clean 2-layer Ge/Si(001)-2×1, neutral S atom on Si's site, slab model with a 2.36 nm² lateral cell
functional: HSE06-D3(BJ)//r²SCAN+rVV10
remark: r2SCAN+rVV10 missed its lab check; includes a rearrangement of the surface; its electronic state is in doubt; may include the trapping of the dopant's carrier
ΔE(9→4) under a dimer row, negative when favorable: -1.43 eV